Computed values

compound	space group	case	method	remark	result
w-AlN	-	hafnium substitutional on aluminum complexed with a scandium substitutional on aluminum, charge +1, atom: Hf with 4 N at 2.01 to 2.04 Å, part of the defect	r2SCAN	-	ground-state q_Bader(Hf) 2.22 e
Ge•(Si₂Ge) dangling bond near the relaxed Si0.25Ge0.75(001)/SiO2 boundary	-	0.9 Å into the Si0.25Ge0.75 from interface 1, total charge 0, reaction: Ge-H → H in one of that atom's back bonds	r²SCAN + harmonic transition-state theory	one path at one site in one model; the products have a lower arrangement; only H's modes are counted, with one too many at the saddle; no tunnelling; the same calculation in HSE06 missed its lab check	hydrogen/deuterium rate ratio of the back reaction at 125 °C 1.0; hydrogen/deuterium rate ratio of the back reaction at 400 °C 1.0
Ru(0001) (clean surface)	-	C atom (bonded to H, 2 C and Co; C-C 1.42 to 1.43 Å, C-Co 2.09 Å; one of 5 alike) of intact adsorbed CoCp2, adsorbate coverage of 0.99 per nm²	r²SCAN ΔSCF on r²SCAN+rVV10 geometries	not checked against measurements; may be in another magnetic state	C 1s binding-energy shift excluding final-state relaxation, with the pre-adsorption surface work function added (reference: C bonded to 4 H in gas-phase CH4) 3.07 eV
Nb_4/CH3–Si(111) (one CH3 on each top-layer Si atom)	-	unreacted on the surface	PBEsol	the same calculation in r2SCAN+rVV10 missed its lab check; may include a change of the surface itself; rests on an intact structure that is metastable against reacting with the surface	energy of the heaped or upright form relative to the flat-lying form -0.24 eV
A-La2O3	-	hafnium substitutional on lanthanum complexed with an oxygen self-interstitial, charge 0, spin 1/2, about Cs symmetry, nucleus: La with 8 O at 2.38 to 2.97 Å, 2.97 Å from the atom with the most spin, mean of 2 alike	r²SCAN on HSE06 geometries	this charge is never the stable one; the isotropic part lacks core polarization	isotropic part of the ¹³⁹La hyperfine tensor -18.9 MHz; b(¹³⁹La) (A∥ = a_iso + 2b) -1.28 MHz
surface-fluorinated bixbyite Y2O3(111) (3.1 F_br/nm²)	-	surface O atom (bonded to 3 Y, and to Si of the adsorbate; 0.2 Å below the adsorbate-free surface's top heavy atom) beside reacted SiMe3Cl (split into C3H9Si (on O) and Cl (on Y)), adsorbate coverage of 0.52 per nm²	r²SCAN ΔSCF on r²SCAN+rVV10 geometries	its lab check passed, but had no case like this; other products may be lower	E_B(O 1s) (adsorbate-free surface E_vac = 0, calibrated to one experimental line) 535.92 eV; ΔE_B(O 1s) relative to the substrate line 1.94 eV; O 1s BE shift from the substrate line (initial-state part only) 1.32 eV; final-state component of the O 1s CLS (referenced to the substrate line) 0.62 eV
SiH3CH3* → SiH2CH3* + H* on CoSi2(111), Si-terminated, 6.3 CH2CHCH2 nm⁻² precoverage	-	slab area 1.12 × 10⁻¹⁴ cm² per cell	rev-vdW-DF2	this method missed its lab check on clean surfaces' barriers; the surface itself rearranges; the search may have missed a lower arrangement of the layer; no saddle was found on the path	maximum energy along the proposed reaction path, relative to the adsorbed reactant 2.16 eV; highest energy on the proposed pathway, relative to the vapour-phase reactant 1.82 eV
HCOOH* → COOH* + H* on acac-precovered Rh(111) (1.3 acac/nm²)	-	1.57 nm² cell, acac: acetylacetonate	harmonic transition-state theory on RPBE//rev-vdW-DF2	any barrier to entering the layer is left out	log10 of the reactive sticking probability at 300 °C, assuming no blocking by the layer -10.0
4H-SiC(0001):H (1 H per top Si)	-	etch step (*C)3Si• + HF(g) → (*C)3SiF + H(g) (the dangling bond taking F from HF), simulation box with 0.98 nm² in-plane area	r²SCAN+rVV10	not checked against measurements; includes a rearrangement after desorption; on the hexagonally stacked one of this polytype's two terraces	desorption energy of the gas-phase product -0.11 eV
gaseous In(vinyl)3	-	name: trivinylindium	binary-encounter-Bethe (BEB) theory on Hartree-Fock orbitals with an ωB97M-V threshold	not checked against measurements	electron-impact total ionization cross section (TICS) at 10 eV 0.228 Å²
the gas-phase reaction [GaH2Me]2 → 2 GaH2Me	-	-	a collision-limit estimate on ωB97M-V//PBE0-D3(BJ)	not checked against measurements	log10 of an upper bound on the high-pressure rate constant in s⁻¹ at 200 °C 8.1; log10 of an upper bound on the high-pressure rate constant in s⁻¹ at 300 °C 9.9; log10 of an upper bound on the high-pressure rate constant in s⁻¹ at 400 °C 11.2
fluorinated m-HfO2(-111) slab with 18.3 F atoms per nm² of surface	-	C atom (bonded to 3 H and Si; one of 3 alike) of intact adsorbed SiHMe3, adsorbate coverage of 0.76 per nm²	HSE06 ΔSCF on r²SCAN+rVV10 geometries	its lab check passed, but had no case like this; the surface is metastable, as it has a lower form; a bond of the surface opens	E_B(C 1s) (adsorbate-free surface E_vac = 0, calibrated to one experimental line) 289.85 eV
sphalerite ZnSe	-	tin substitutional on zinc, total magnetic moment 0 μB for q = +2 and 1 μB for q = +1	HSE06	-	ε(1+/2+) − E_v 1.22 eV; E_c − ε(1+/2+) 1.20 eV
amorphous indium-zinc oxide (1:2 In:Zn)	-	Zn atom (bonded to 4 O; 3.60 Å from the defect) at an O vacancy with two H 4.1 and 4.2 Å away (charge 0; as two H on metals; the missing O was bonded to 4 In; the metals nearest to the vacant site are In at 2.3 Å, In at 2.6 Å, In at 2.6 Å, In at 2.8 Å and Zn at 3.0 Å)	LAK on r²SCAN geometries	such values missed their lab check; a learned potential made the glass	C_Q (e²qQ/h) of ⁶⁷Zn 34.0 MHz
substrate-free HfO2 film with a thickness of 6 cation layers, cut parallel to the (001) plane of the polar Pca21 crystal	-	polar c axis, 1×2 supercell, 2 OH⁻ adsorbed on the positive surface and as many H⁺ on the negative, 2 Lu substituting for Hf and 1 O vacancy, all per 52 Å² cell, dopants in the central layers	r²SCAN+rVV10	not checked against measurements	mean doping-induced bond-vector change in cation layer 1 from the positive polar face 0.02 Å; mean doping-induced bond-vector change in cation layer 2 from the positive polar face 0.05 Å; mean doping-induced bond-vector change in cation layer 3 from the positive polar face 0.17 Å; mean doping-induced bond-vector change in cation layer 4 from the positive polar face 0.31 Å; mean doping-induced bond-vector change in cation layer 5 from the positive polar face 0.51 Å; mean doping-induced bond-vector change in cation layer 6 from the positive polar face 0.49 Å
aqueous cleavage of the Ge-Ge bond of Ge(OH)2-Ge on an edge of a ten-atom cage cut from germanium and capped with H, as on a (100) face (a cluster model of germanium) by OH⁻	-	3 extra explicit H2O, [etchant] = 1 M, associative pathway	PBE0-D3(BJ)/SMD//B3LYP-D4	this method missed its lab check	Gibbs energy change ΔG for forming the prereaction complex from the separated reactants at 25 °C 1.0 kJ/mol; ΔG of TS1 for Ge-O bond formation at 25 °C with respect to the separate reactants 41.7 kJ/mol; Gibbs energy change from the separated reactants to the first intermediate (adduct) at 25 °C 38.0 kJ/mol; Gibbs free energy of TS2 (Ge–Ge bond cleavage) relative to the separated reactants at 25 °C 57.9 kJ/mol; Gibbs free energy of the second intermediate (bond cleaved, new group on the central atom) relative to the separated reactants at 25 °C 31.9 kJ/mol; ΔG(TS3, H transfer) vs. separated reactants at 25 °C 74.1 kJ/mol
SiO2 on the basal planes of 4H-SiC	-	C dangling bond (backed by three Si) with added NH2 (charge +1; spin moment 1 μB; 0.6 Å into the amorphous SiO2 from the interface at the C face (000-1) of 4H-SiC; nearest its centre are N at 0.1 Å, H at 1.0 Å and H at 1.1 Å) in a stack	PBEsol on HSE06 geometries	atoms' shifts narrowly missed their lab check; one small model of the interface	initial-state O 1s binding energy shift due to the defect, for a single atom 2.8 Å from the defect centre 0.76 eV; initial-state C 1s binding energy shift due to the defect, for a single atom 3.1 Å from the defect centre 0.78 eV; initial-state O 1s binding energy shift due to the defect, for a single atom 3.1 Å from the defect centre 0.53 eV; initial-state Si 2p binding energy shift due to the defect, for a single atom 3.2 Å from the defect centre 0.50 eV; initial-state O 1s binding energy shift due to the defect, for a single atom 3.2 Å from the defect centre 0.59 eV; initial-state C 1s binding energy shift due to the defect, for a single atom 3.3 Å from the defect centre 0.57 eV
reaction Mo((CH3)3CN)2(N(CH3)2)2* → Mo((CH3)3CN)(N(CH3)2)2* + (CH3)3CN* on Mo(321) precovered with 3.0 N(CH3)2 per nm²	-	slab area 1.67 × 10⁻¹⁴ cm² per cell	RPBE//rev-vdW-DF2	the saddle has no imaginary mode on a rigid slab; it binds differently on the clean surface; the clean surface's value is doubtful	coverage-induced shift of the transition-state energy from its clean-surface value, both relative to the gas phase 7.93 eV
sapphire (Al2O3)	-	carbon substitutional on oxygen complexed with a fluorine substitutional on oxygen, charge 0, spin 1/2, about C1 symmetry, nucleus: Al with 5 O at 1.88 to 2.06 Å and 1 C at 1.90 Å, 1.9 Å from the atom with the most spin	PBEsol on HSE06 geometries	the isotropic part lacks core polarization	isotropic hyperfine parameter a for ²⁷Al 8.45 MHz; ²⁷Al anisotropic hyperfine constant b (A∥ = a + 2b) 4.40 MHz
non-crystalline In–Ga–Zn oxide with [In]:[Ga]:[Zn] = 1:4:1	-	In atom (bonded to 6 O at 2.04 to 2.58 Å), quenched, defect-free, sample ID 7	r²SCAN with semicore states	such values missed their lab check, which had only other elements; a learned potential made the glass	¹¹⁵In nuclear quadrupole coupling constant (C_Q) -230 MHz
gas-phase dissociation GeMe3(NHMe) → GeMe3 + NHMe	-	-	CCSD(T)//ωB97X-D3(BJ)	not checked against measurements	D_0 3.58 eV
MgZn7Se8	#216	interstitial phosphorus, atomically ordered alloy	HSE06	a lower state may be missing; the guest may have taken a host atom's site; the host's gap may be too narrow; this method missed its lab check	ε(1+/3+) − E_v 0.31 eV; E_c − ε(1+/3+) 2.19 eV
reaction of Al(C2H5)3 with CH3CH2OH to form Al(CH3CH2O)(C2H5)2 and C2H6 in the gas phase	-	-	ωB97M-V//ωB97X-D3(BJ)	-	reaction enthalpy ΔH_r (298 K) -153.5 kJ/mol; reaction Gibbs energy Δ_rG at 100 °C and 1 bar -150.0 kJ/mol; reaction Gibbs energy Δ_rG at 200 °C and 1 bar -148.6 kJ/mol; reaction Gibbs energy Δ_rG at 300 °C and 1 bar -147.0 kJ/mol; reaction Gibbs energy Δ_rG at 400 °C and 1 bar -145.2 kJ/mol
initially bare cubic TaN(100), after adsorbing 10.4 H per nm²	-	0.77 nm² cell	r²SCAN+rVV10	a rebuilt layer, which a real surface needn't reach; from a provisional projection; the slab may be too thin; the starting surface has a lower form	average ICOHP of the intact N–Ta back bonds before surface modification (lifted surface N bonded to 2 added H) -3.30 eV; ICOHP on the modified surface averaged over the intact backbonds to Ta neighbors of a raised surface N bearing 2 added H -4.17 eV
W2N	I41/amd	Zr on W's site	optB86b-vdW on r²SCAN geometries	not checked against measurements; the host's order may not be its lowest	dissolution energy of Zr with elemental bulk Zr and W as reference states -2.23 eV
unsupported 6-cation-layer Hf0.5Zr0.5O2 (-111) slab cleaved from the monoclinic P21/c phase	-	Hf and Zr in alternate planes, with 2 H2O taken up on each face, doped with 1 La for Hf and 1 interstitial H per 44 Å² cell, dopants in the second cation layer at the face with the higher vacuum level before doping	LDA on r²SCAN+rVV10 geometries	not checked against measurements; sensitive to the arrangement of H	ΔE_vac(doped) − ΔE_vac(undoped), both taken as the originally higher-E_vac face minus the originally lower one 0.23 eV
α-cristobalite SiO2(101) with 4.9 single silanols per nm²	-	reaction La-O-H* + Sn(NMe2)4 → La-O-Sn(NMe2)3* + HNMe2 (next cycle's ligand exchange; following O-H* + LaCp3 → O-La(C5H5)2* + CpH and then O-La(C5H5)2* + H2O → O-La(C5H5)(OH)* + CpH and then O-La(C5H5)(OH)* + H2O → O-La(OH)2* + CpH; the grafted La is bonded to two O and two OH of the surface), 1.63 nm² cell	r²SCAN+rVV10	this method missed its lab check on barriers; the reference surface relaxed to a lower form; the starting fragment isn't quite the equation's	activation energy E_a measured from the adsorbed state 0.28 eV; energy of the transition state with respect to the infinitely separated reactants -1.72 eV; reverse activation barrier E_a,r with respect to the adsorbed products 0.52 eV; overall barrier height including desorption, max(E_j − E_i) over all states i and later states j 0.93 eV
single Bi adatom at a close-packed step of Pt(100)	-	-	r²SCAN+rVV10	the program warned about an electronic state	ΔE(terrace → step foot) 0.032 eV
OH-terminated a-InGaZnO4, reconstructed, then dosed with HCl at 0.9 nm⁻²	-	recoil ejection of InCl from the surface, one trajectory at 0 K in a 1.16 nm² cell, InCl recoiling as a unit along the outward normal with 10.08 eV, with 5 In-O bonds to the surface and In 1.94 Å under the highest atom, departing fragment: kicked atoms with clinging ligands, less any broken away	r²SCAN molecular dynamics	may be off, as the trajectory didn't conserve energy well; a learned potential made the glass	E_⊥ of the departing fragment at 14.8 fs 8.98 eV; E_⊥ of the departing fragment at 29.8 fs 7.28 eV; E_⊥ of the departing fragment at 47.8 fs 5.57 eV; E_⊥ of the departing fragment at 67.3 fs 3.89 eV; E_⊥ of the departing fragment at 94.3 fs 2.18 eV; E_⊥ of the departing fragment at 128.8 fs 1.01 eV
inward diffusion of N at the stepped Ir(211) surface	-	the most weakly bound atom of an adsorbed layer of 9.6 N atoms/nm² (7 per cell), with the others left on the surface, from its most stable site up to 2.15 Å deep to that 2.15 to 4.3 Å deep	RPBE + harmonic transition-state theory on rescaled rev-vdW-DF2 geometries and vibrations	not checked against measurements	log₁₀(k/s⁻¹) at 200 °C -4.4; log₁₀(k/s⁻¹) at 300 °C -1.3; log₁₀(k/s⁻¹) at 400 °C 0.8
amorphous In-Ga-Zn oxide (In:Ga:Zn = 5:1:6)	-	O atom (bonded to 2 In and 1 Zn; to 1 In, 1 Ga and 1 Zn without the defect; 2.05 Å from the defect) at an O vacancy with one H 3.2 Å away (charge -1; as H on metal; the missing O was bonded to 1 In, 1 Ga and 1 Zn; the metals nearest to the vacant site are In at 1.7 Å, In at 2.0 Å, In at 2.3 Å, Zn at 2.3 Å and Zn at 3.7 Å)	r2SCAN	not checked against measurements; a learned potential made the glass; the structure isn't a minimum in HSE06; metals trap two of the electrons, and in HSE06 such forms are almost never as stable as charge +1; without the cell's charged background, about 0.2 eV higher per unit of positive charge; with the core hole its sign may differ	initial-state O 1s core-level shift (CLS) from the mean O binding energy in the defect-free film 0.01 eV; initial-state ΔBE(O 1s) vs. the same atom without the defect 0.28 eV
wurtzite GaN	P63mc	Ca on Ga's site next to F on N's site, charge -1	r2SCAN	-	Bader charge of one N atom 3.0 Å from the defect center (higher value of the 2 types at that distance) -1.59 e; Bader effective charge of an individual Ga atom at a distance of 3.1 Å from the defect center 1.62 e; Bader effective charge of an individual N atom at a distance of 3.1 Å from the defect center -1.68 e; Bader effective charge of an individual Ga atom at a distance of 3.2 Å from the defect center 1.60 e; Bader effective charge of an individual N atom at a distance of 3.4 Å from the defect center -1.60 e; Bader effective charge of an individual Ga atom at a distance of 3.4 Å from the defect center 1.60 e